{"formula": "Ca16Ti15TeO48", "sg": "P1, #1", "xc": "r2SCANh", "calculated Eg [eV]": 1.83}
{"formula": "VP2O7", "sg": "Fdd2, #43", "xc": "r2SCAN meta-GGA", "calculated Eg [eV]": 2.02}
{"formula": "La5Ni2Pd2In", "sg": "P2/m", "xc": "r2SCAN meta-GGA", "calculated Eg [eV]": 0.00}
{"formula": "GdHf6TaO16", "sg": "P1, #1", "xc": "HSE06 hybrid DFT", "calculated Eg [eV]": 5.24}
{"formula": "Cu3Hg2Al3Te8", "sg": "P-4, #81", "xc": "QSGW", "calculated Eg [eV]": 1.71}
{"formula": "potassium trichlorostannate", "sg": "P212121, #19", "xc": "r2SCAN+rVV10", "calculated Eg [eV]": 3.18}
{"formula": "KMo2O4", "sg": "C2/c, #15", "xc": "r2SCAN meta-GGA", "calculated Eg [eV]": 0.54}
{"formula": "Ca12PbO13", "sg": "I4/m", "xc": "HSE06 hybrid DFT", "calculated Eg [eV]": 3.09}